{"compound": "Cd₃Se₂Te(110) surface", "space_group": "No. 36", "system": "d_slab = 4.3 Å", "method": "DFT-r2SCAN", "electron affinity (EA) [eV]": 3.5}